DFT results

With r2SCAN+rVV10, we obtain for Se substituting for As (site 6 of 7) in Ga5Al3PAs7 (P1) (1 in 14) (remark: doubtful) a substitution energy E_sub of 0.6 eV.
Calculations on VPtS4 (C2/m, No. 12) with r2SCAN+D3(BJ) yield an average spacing between adjacent layers of 5.368 Å.
With BEEF-vdW, we obtain for the Sr_V defect in D022 vanadium trialuminide (1 in 9) a density of electronic states g(E) within roughly 0.4 eV on either side of the Fermi level of 0.350 states/eV per atom.
With MACE-MPA-0 (machine-learned potential), we obtain for the O_N defect in tripotassium nitride (K3N) (P6_3/mcm, No. 193) (1 in 6) a substitution energy E_sub of -4.9 eV.
With PET-OMat-S (machine-learned potential), we obtain for Sc3CoIn (P6_3/mmc, No. 194) a C44 of 41.53 GPa, an isotropic Poisson ratio (VRH) of 0.270, a longitudinal sound speed in the polycrystalline material of 4.877 km/s, a v_t (polycrystal) of 2.737 km/s and a θ_D from the mean sound velocity of 327.2 K.
Calculations on Mo2Se3Te (Pm) with HSE06+D3(BJ) yield a density of electronic states g(E) within roughly 0.4 eV on either side of the Fermi level of 0.157 states/eV per atom.
With PET-OMAD-S (machine-learned potential), we obtain for TaMoO4 (I4_1md, No. 109) a volume per atom of 11 Å³/atom.
Calculations on Y5Ga2Sn (Fmmm, No. 69) with r2SCAN yield a unit cell dimension a of 11.11 Å, a b-axis lattice constant of 11.11 Å and a unit cell dimension c of 13.85 Å.
With r2SCAN+SOC, we obtain for the (10-11) surface of Pt2Te (P6_3/mmc, No. 194) (12.6 Å film) (remark: doubtful: it includes the strain energy of another functional's geometry) a surface energy per unit area of 1.1 J/m2.
With r2SCAN+SOC, we obtain for Sn substituting for Ta in alpha-Ta2C (P-3m1) (1 in 18) a substitution energy E_sub of 3.7 eV.
With LDA, we obtain for the (101) surface of Sn4SbAs2 (I-42m, No. 121) (5.2 Å film) a density of electronic states g(E) within roughly 0.2 eV on either side of the Fermi level of 0.590 states/eV per atom.
With N12, we obtain for Hf4Ni4BiSb3 (Fmm2, No. 42) (remark: doubtful: it includes the strain energy of another functional's geometry) a mixing enthalpy with respect to Pmma HfNiBi and Pmma HfNiSb of -2.030 meV/atom.
With r2SCAN, we obtain for ZrCuSiP (P4/nmm) a volume per atom of 15 Å³/atom.
Calculations on the Al_Sn^0 defect in CdAl2SnO6 (R3, No. 146) (40-atom cell) with r2SCAN yield a net spin magnetic moment per cell of 1 μB and a maximum site-projected spin moment of 0.087 μB.
With vdW-DF2, we obtain for YCuP (I41md) a density of electronic states g(E) within roughly 0.4 eV on either side of the Fermi level of 0.427 states/eV per atom.
With r2SCAN, we obtain for AlSi6CGe6 (P1, No. 1) (far pair) a unit cell dimension a of 8.485 Å, a b-axis lattice constant of 8.564 Å, a unit cell dimension c of 8.547 Å and a minimum distance between the two aluminum atoms of 6.571 Å.
With r2SCAN, we obtain for the W_Sc defect in Mg6LaSc (P4/mmm, No. 123) (1 in 4) a unit cell dimension a of 5.132 Å, a unit cell dimension c of 7.313 Å, an average distance from the dopant site to its 8 nearest neighbors of 2.895 Å and a volume change per atom of -1.908 %.
Calculations on the (100) surface of cesium tribromocuprate(II) (CsCuBr3) (I4/mmm, No. 139) (7.3 Å film) with HSE06 yield a computed minimum direct band gap of 1.054 eV.
Calculations on the (100) surface of SrLaSi4 (I-4m2, No. 119) (6.6 Å film) with HSE06 (remark: doubtful: it includes the strain energy of another functional's geometry) yield a surface energy per unit area of 1.0 J/m2.
With PBEsol, we obtain for SrLaCo2O5 (P4/mmm) (remark: doubtful) a volume per atom of 12 Å³/atom.
With MVS, we obtain for HfZr4PtS12 (C2/m, No. 12) a harmonic average of the effective mass of holes over crystal directions of 0.956 m0.
Calculations on the (001) surface of NbVMo3 (Cmcm, No. 63) (6.6 Å film) with PBEsol yield a surface energy per unit area of 3.0 J/m2.
With r2SCAN, we obtain for PbSnSSe (Cm) a computed bandgap of 0.3 eV.
With BLYP, we obtain for the Sb_Pb defect in PbCdSn2Te4 (P2/m, No. 10) (1 in 4) (remark: doubtful: it includes the strain energy of another functional's geometry) a substitution energy E_sub of 1.1 eV.
With HSEsol, we obtain for the (110) surface of Mg2Nb2O7 (C2/m, No. 12) (5.2 Å film) a computed minimum direct band gap of 5.338 eV.
Calculations on the B_C defect in Mo2PtC (P-3m1, No. 164) (1 in 9) with HSE06 yield a substitution energy E_sub of -0.2 eV.
With HSE06, we obtain for the (110) surface of Ir3Pt (P4/mmm, No. 123) (7.7 Å film) a computed bandgap of 0.0 eV.
With r2SCAN, we obtain for the V_As^0 defect (site 2 of 2) in Ga6AlP5As2 (Cm, No. 8) (42-atom cell) a net spin magnetic moment per cell of 1 μB and a maximum site-projected spin moment of 0.183 μB.
Calculations on Ti3W3Al2C4 (P3m1) with LDA (remark: doubtful: it includes the strain energy of another functional's geometry) yield an enthalpy of formation of -0.5 eV/atom.
Calculations on Li2InGaS4 (I-4, No. 82) with SevenNet-0 (machine-learned potential) yield a B_0 of 34 GPa.
Calculations on the V_Cs^0 defect (next to 2 H) in Cs4TeHI (I4mm, No. 107) (35-atom cell) with r2SCAN yield an average displacement of first-nearest-neighbor atoms away from the defect site of 0.081 Å and a maximum host-atom displacement of 0.300 Å.
Calculations on TaNb2WS8 (Imm2, No. 44) with PBEsol+DMFT yield a computed bandgap of 0.0 eV.